| compound | symmetry | functional | result |
|---|---|---|---|
| AlPS4 | I222, No. 23 | r2SCAN+D3(BJ) | heat of formation -0.75 eV/atom |
| Ta3Nb3C2P4 | P-3m1, No. 164 | PBEsol | density of electronic states g(E) within roughly 0.4 eV on either side of the Fermi level 0.673 states/eV per atom |